Calculated properties

| formula | system | method | remark | vertical emission energy if radiative (electron capture at charge +1) [eV] | vertical photoionization energy (electron release from charge 0) [eV] | vertical emission energy if radiative (hole capture at charge 0) [eV] | vertical photoionization energy (hole release from charge +1) [eV] |
|---|---|---|---|---|---|---|---|
| α-quartz SiO₂ | complex formed by the oxygen vacancy and a hafnium atom occupying a silicon lattice site, M_tot = 1 μ_B at q = +1, M_tot = 0 μ_B at q = 0 | r2SCAN | one charge is never the lowest (negative U); such energies were too low in their lab check | 3.27 | 6.17 | 0.44 | 3.33 |